bcc W, Nb_W center, 1 out of 32 | DFT (PBEsol) | lattice constant a 3.158 Å | mean distance from the doped site to its 8 nearest neighbours 2.748 Å | change in volume per atom 0.327 %
ordered TiGa₀.₅Al₀.₅ [No. 47] | vdW-DF-cx (remark: doubtful: it includes the strain energy of another functional's geometry) | formation energy -0.45 eV/atom
Cu₆ZnGe [No. 187], Vac_Cu⁰ center (site 1 of 2), 24-atom cell, μ_i = μ_i(pure element) | DFT (PBEsol) | formation energy 0.73 eV
ordered NiSe₀.₅Te₀.₅ [No. 99] | r2SCAN meta-GGA | density of states within about 0.2 eV of the Fermi level 0.889 states/eV per atom | mean Fermi velocity 3.649 10⁵ m/s